Simulation summary

crystal & space group & system & theory & remark & isotropic hyperfine coupling constant of ¹⁷⁷Hf [MHz] & ¹⁷⁷Hf anisotropic hyperfine parameter b (A∥ = a + 2b) [MHz] \\
\hline
monoclinic HfO2 & P21/c & Se on O's site, charge -1, spin 1/2, on the O site with 3 Hf at a mean 2.08 Å, about C1 symmetry, nucleus: Hf with 7 O at 2.05 to 2.24 Å, 3.48 Å from the atom with the most spin & r2SCAN on HSE06 geometries & hardly checked against measurements for such a metal; the orbital term is left out, and may be large; the isotropic part lacks core polarization & 5.24 & -0.33 \\
HfZrO$_{4}$ & Pc & lanthanum-tungsten pair (La$_{Hf}$–W$_{Hf}$), polar orthorhombic phase, Hf and Zr in alternate (001) planes, charge -1, spin 1, about C1 symmetry, nucleus: Hf with 7 O at 2.04 to 2.24 Å, 3.48 Å from the atom with the most spin & HSE06 & hardly checked against measurements for such a metal; the isotropic part lacks core polarization & 7.40 & 0.36 \\
HfSiO4 & I41/amd & F on O's site next to N on O's site, charge +1, spin 1/2, about Cs symmetry, nucleus: Hf with 6 O at 2.05 to 2.24 Å, 1 N at 2.19 Å and 1 F at 2.61 Å, 2.19 Å from the atom with the most spin & PBEsol on HSE06 geometries & the isotropic part lacks core polarization & -20.9 & -1.05 \\
monoclinic ZrO2 & P21/c & Hf on Zr's site next to Si on Zr's site, charge -1, spin 1/2, about C1 symmetry, nucleus: Hf with 7 O at 2.04 to 2.26 Å, part of the defect, 3.45 Å from the atom with the most spin & PBEsol on HSE06 geometries & the isotropic part lacks core polarization & 15.4 & 1.02 \\